Calculations on an interstitial ruthenium atom (Ru_i) in Si-I (lowest-energy structure taken separately for each charge) with DFT-HSE06 yield a relaxation volume ΔV_rel of the -1 charge state, Fermi energy at the valence band edge of -0.3 Å^3, a relaxation volume (charge state -1, electron reservoir at the CBM) of 2.6 Å^3, a change in formation energy per unit tensile biaxial strain in the (001) plane for charge state -1 with the Fermi level at the valence band maximum of 2 meV/% and a dE^f/dε under [110] uniaxial tension, charge state -1, E_F = E_V of 1 meV/%.

Calculations on interstitial Pd in HfO2 (Pca21) (in the lowest form on its migration path) with DFT-PBEsol (remark: not checked against measurements) yield a V_rel (q = 0) of 14.8 Å^3.

Calculations on W on Si's site in 4H-SiC (P63mc) (in its lowest form at each charge) with DFT-HSE06 (remark: not checked against measurements) yield a V_rel (q = 0) of 7.8 Å^3, a slope of the defect formation energy versus biaxial strain in the (001) plane (tensile positive) for charge state 0 of -249 meV/% and a formation energy change per unit tensile strain under [100] uniaxial stress, defect charge 0 of -98 meV/%.